Simulation summary

amorphous In-Ga-Zn oxide (In:Ga:Zn = 2:1:3), O atom (neighbours Zn at 1.92 Å (which has 4 O), Zn at 1.93 Å (4 O), In at 2.08 Å (5 O); 2.77 Å from the defect) at an O vacancy holding one H (charge -1; as H on metal; the missing O was bonded to 3 In and 1 Zn; nearest metals In at 2.0 Å, In at 2.1 Å, Zn at 2.4 Å, Zn at 3.2 Å and Zn at 3.2 Å) | r²SCAN ΔSCF (remark: not checked against measurements; a learned potential made the glass; it may ionize in a larger cell; metals trap two of the electrons, and in HSE06 such forms are almost never as stable as charge +1; includes a lasting rearrangement of the glass; without the cell's charged background, about 0.2 eV higher per unit of positive charge) | core-level O 1s binding-energy shift (relative to its element's mean in the defect-free film): -1.12 eV